{"compound": "Al2CuCoIr2", "space_group": "P4mm, tetragonal", "method": "DFT (PBEsol)", "density [g/cm³]": 12.40, "mean distance to the nearest neighbour [Å]": 2.511, "lattice constant a [Å]": 2.937, "lattice constant c [Å]": 17.42, "mean distance from the Co site to its 14 nearest neighbours [Å]": 2.655}
{"compound": "Cd4STe3", "space_group": "P-43m, cubic", "system": "with the lattice vectors of Hg4STe3", "method": "DFT (r2SCAN)", "hole mass (harmonic mean over directions) [m_e]": 0.221}
{"compound": "Hf2Zr2Ge3", "space_group": "C2/m, monoclinic", "method": "DFT (r2SCAN)", "volume [Å³ per atom]": 21.5}
{"compound": "Pd4AuY", "space_group": "F-43m, cubic", "method": "DFT (r2SCAN)", "volume [Å³ per atom]": 17.4}
{"compound": "Sn2ZrBaO6", "space_group": "P4mm, tetragonal", "method": "hybrid DFT (HSE06)", "remark": "doubtful: it includes the strain energy of another functional's geometry", "energy of formation [eV per atom]": -2.37}
{"compound": "ZnHgSSe", "space_group": "P3m1", "system": "-3% biaxial strain in the (10-10) plane", "method": "DFT (PBEsol)", "remark": "without LO-TO splitting", "top optical phonon [cm⁻¹]": 312}
{"compound": "CuNa5N2", "space_group": "I4/mmm, tetragonal", "system": "at 2 GPa", "method": "DFT (r2SCAN)", "density of states within about 0.2 eV of the Fermi level [states/eV per atom]": 0.347}
{"compound": "BiNbO4 (bismuth niobate)", "space_group": "C2/c, monoclinic", "method": "hybrid DFT (HSE06)", "lattice constant a [Å]": 7.141, "lattice constant b [Å]": 11.23, "lattice constant c [Å]": 5.082, "density [g/cm³]": 7.748, "mean distance to the nearest neighbour [Å]": 1.966, "β of the conventional cell [°]": 129.7, "expt.": "BiNbO4 (phase not stated): density = 7.297 g/cm³ (from XRD lattice parameters)"}
{"compound": "LaSb2O4Cl", "space_group": "P4/mmm, tetragonal", "method": "DFT (PBEsol)", "bulk modulus [GPa]": 79}
{"compound": "PbFe5", "space_group": "P-3m1, trigonal", "method": "PET-OMat-S (machine-learned potential)", "lowest optical phonon at the zone centre (negative if imaginary) [cm⁻¹]": 111.2}
{"compound": "Ta2LaGe2", "space_group": "I4/mmm, tetragonal", "system": "+0.75% biaxial strain parallel to (100)", "method": "PET-OMAD-S (machine-learned potential)", "volume [Å³ per atom]": 20.3}
{"compound": "NiInLi2F8", "space_group": "Cmmm, orthorhombic", "system": "at 6 GPa", "method": "DFT (PBEsol)", "largest spin moment on one atom [μB]": 0.788}
{"compound": "ScCuSeTe", "space_group": "R3m, rhombohedral", "system": "with the lattice vectors of CuGaSeTe", "method": "MN12-L", "remark": "doubtful", "mean Fermi velocity [10⁵ m/s]": 1.789}
{"compound": "SrIr2O6", "space_group": "P-31m", "method": "TASK", "density of states within about 0.2 eV of the Fermi level [states/eV per atom]": 0.491, "spin polarisation near the Fermi level [%]": 50.38, "largest spin moment on one atom [μB]": 0.597}
{"compound": "Pb5HgSe6", "space_group": "C2/m", "system": "+1.5% biaxial strain in the (001) plane, other dimensions held", "method": "DFT (PBEsol)", "remark": "doubtful: the gap is so narrow that the bands may be crossed or inverted", "computed band gap [eV]": 0.09}
{"compound": "Ga2Cu4NbSc", "space_group": "P4/mmm, tetragonal", "method": "MACE-MPA-0 (machine-learned potential)", "volume [Å³ per atom]": 14.6}
{"compound": "Zn3Ru3Sc6BC2", "space_group": "C2/m, monoclinic", "method": "N12", "density of states within about 0.4 eV of the Fermi level [states/eV per atom]": 0.397}
{"compound": "Si5GeSb8", "space_group": "Cc", "method": "DFT (PBEsol)", "density [g/cm³]": 4.962, "mean distance to the nearest neighbour [Å]": 2.614, "lattice constant a [Å]": 10.84, "lattice constant b [Å]": 18.95, "lattice constant c [Å]": 7.738, "β of the conventional cell [°]": 90.22}
{"compound": "Al4AgCo3", "space_group": "P4/mmm, tetragonal", "system": "at 3 GPa", "method": "hybrid DFT (HSE06)", "computed band gap [eV]": 0.00}
{"compound": "CdCu2Pd4Y", "space_group": "R-3m, rhombohedral", "method": "DFT (PBEsol)", "density of states within about 0.2 eV of the Fermi level [states/eV per atom]": 0.385}
{"compound": "ZnMg4S4Se", "space_group": "P1, triclinic", "method": "PET-OMat-S (machine-learned potential)", "shear modulus (Hill average) [GPa]": 20.31, "Young's modulus (Hill average) [GPa]": 54.21, "Poisson's ratio (Hill average)": 0.335, "longitudinal speed of sound in a polycrystal [km/s]": 5.558, "transverse speed of sound in a polycrystal [km/s]": 2.771, "elastic Debye temperature [K]": 324.5}
{"compound": "SiGe3N4O2", "space_group": "P1, triclinic", "method": "B1WC", "computed band gap [eV]": 4.86}
{"compound": "La4PSbAs2", "space_group": "Cmmm, orthorhombic", "system": "-2.25% biaxial (001) strain at constant perpendicular cell length", "method": "hybrid DFT (HSE06)", "density of states within about 0.2 eV of the Fermi level [states/eV per atom]": 0.050}
{"compound": "CuTlSe", "space_group": "P63/mmc, hexagonal", "method": "DFT (PBEsol)", "volume [Å³ per atom]": 22.8}